Within MACE-MPA-0 (machine-learned potential), tetragonal Cd₂MgO₄Sn (space group P4mm, No. 99) is found to have a volume of 14.7 Å³/atom.
monoclinic S₅TaV (space group Pm, No. 6) (at 10 GPa) was studied in GGA-PBE, where its volume equals 17.7 Å³/atom.